Simulation summary

Q: What does PBE0 give for La3Tl3Se2STe3 (space group Cm, no. 8) (remark: doubtful: it includes the strain energy of another functional's geometry)?
A: The excess enthalpy over a mechanical mixture of R3m LaTlSeTe and R3m LaTlSTe is -0.178 meV/atom.